First-principles data

crystal, space group, system, theory, remark, surface energy [J/m2]
Y3CBi, P4/mbm, "(100) surface, 3.4 Å film", DFT-PBEsol, -, 1.24
HgZn4S4Se, Imm2, "(010) surface, 7.8 Å film", PET-OMat-S (machine-learned potential), -, 0.31
TiHfB₄(100) slab, "I4̄m2, tetragonal", 4.8 Å film, DFT-r2SCAN, -, 3.86
SnScY(100) slab, "P4/nmm, tetragonal", 10.9 Å film, DFT-r2SCAN, -, 1.33
Li2TlCl3, Immm, "(010) surface, 7.7 Å film", mBEEF, doubtful: it includes the strain energy of another functional's geometry, 0.15
strontium cobalt tungstate (Sr₂CoWO₆), "I4/m, tetragonal", "(100) surface, 5.5 Å film", DFT (LDA), not the ground state; doubtful: it includes the strain energy of another functional's geometry, 1.20
AlWNbTi(110) slab, "P4mm, tetragonal", 6.9 Å film, PET-OMat-S (machine-learned potential), -, 2.22
Al₄PAs₃(112̄0) slab, "P3m1, trigonal", 7.9 Å film, WC, doubtful: it includes the strain energy of another functional's geometry, 0.75
PtRh₂Ru(100) slab, "I4/mmm, tetragonal", 3.8 Å film, DFT (LDA), doubtful: it includes the strain energy of another functional's geometry, 3.19
SnCoF₆(101̄0) slab, "R3̄, rhombohedral", 4.5 Å film, DFT-HSE06, doubtful: it includes the strain energy of another functional's geometry, 0.60
α-sodium alanate(101) slab, -, 4.5 Å film, WC, doubtful: it includes the strain energy of another functional's geometry, 0.21
Pd₆MnMg(100) slab, "I4mm, tetragonal", 5.8 Å film, DFT-r2SCAN, doubtful: it includes the strain energy of another functional's geometry, 1.63
HfScGe₄(010) slab, "Amm2, orthorhombic", 7.6 Å film, DFT-PBEsol, -, 1.73
AlMn₅Nb₄(110) slab, "P4/mmm, tetragonal", 4.3 Å film, DFT-r2SCAN, doubtful: it includes the strain energy of another functional's geometry, 1.90
TiSi2-type Al₂Ru(001) slab, -, 6.6 Å film, DFT (LDA), doubtful: it includes the strain energy of another functional's geometry, 2.33
vacancy-ordered double perovskite Cs2HfBr6, Fm-3m, "(111) surface, 18.7 Å film", DFT-PBEsol, -, 0.06
rutile magnesium fluoride(100) slab, "P4₂/mnm, tetragonal", 13.9 Å film, DFT-r2SCAN, -, 0.88
Mo₅V₄(110) slab, "I4/mmm, tetragonal", 19.4 Å film, DFT-HSE06, doubtful: it includes the strain energy of another functional's geometry, 2.99
Heusler InCu₂Gd(110) slab, -, 4.6 Å film, N12, doubtful: it includes the strain energy of another functional's geometry, 1.11
OsAcRb₂O₆(110) slab, "Fm3̄m, cubic", 6.1 Å film, DFT-HSE06, doubtful: it includes the strain energy of another functional's geometry, 0.66
PtCoLa₂Ge₄(110) slab, "Amm2, orthorhombic", 7.6 Å film, vdW-DF, doubtful: it includes the strain energy of another functional's geometry, 1.11
Ta₂AlScO₈(010) slab, "Cmmm, orthorhombic", 10.1 Å film, SOGGA, doubtful: it includes the strain energy of another functional's geometry, 0.55
Sc4Ag2InAl, R-3m, "(10-10) surface, 4.2 Å film", DFT-HSE06, doubtful: it includes the strain energy of another functional's geometry, 1.41
Pd3Te2, R32, "(0001) surface, 7.9 Å film", DFT-HSE06, doubtful: it includes the strain energy of another functional's geometry, 1.09
Ir₅Ti₄Sc(101) slab, "P4/mmm, tetragonal", 8.7 Å film, DFT-r2SCAN, -, 2.53
HfZr2Zn3, P4/mmm, "(110) surface, 11.6 Å film", DFT-r2SCAN, -, 1.90
Ga₂NP(110) slab, "Pmc2₁, orthorhombic", 12.1 Å film, PET-OMAD-S (machine-learned potential), -, 0.74
HgNaRb₂F₆(100) slab, "I4/m, tetragonal", 6.1 Å film, DFT-r2SCAN, -, 0.37
Ra2SrPo3, P-3m1, "(10-10) surface, 17.4 Å film", TM, doubtful: it includes the strain energy of another functional's geometry, 0.67
BeNaP(100) slab, "P4/nmm, tetragonal", 5.6 Å film, vdW-DF3-opt1, -, 0.77
Ti4TaRu, C2/m, "(010) surface, 8.9 Å film", MACE-MPA-0 (machine-learned potential), -, 1.90
CsCl-type CaHg, Pm-3m, "(110) surface, 15.8 Å film", CHGNet 0.3.0 (machine-learned potential), -, 0.33